[HSE06] O vacancy in the interfacial region of orthorhombic HfO₂(100) on amorphous SiO₂, 0.7 Å into the orthorhombic HfO2 from interface 1, at a site bonded to 2 Hf (remark: one site in one model; this method missed its lab check): isotropic Hf-177 hyperfine coupling of the atom with the most spin (charge state +1) = 338.2 MHz